{"formula": "amorphous mixed oxide of indium, gallium and zinc in the atomic proportions 3:2:1", "case": "O atom (bonded to 2 In and 2 Ga; 3.22 Å from the defect) at interstitial H (charge -1; as H on metal; nearest metals Zn at 1.7 Å, Zn at 1.8 Å, Ga at 3.1 Å, Zn at 3.1 Å and Ga at 3.2 Å)", "xc": "HSE06 on r2SCAN geometries", "remark": "such values missed their lab check; a learned potential made the glass; usually not the lowest form at this charge", "¹⁷O quadrupolar coupling constant C_Q [MHz]": 3.12}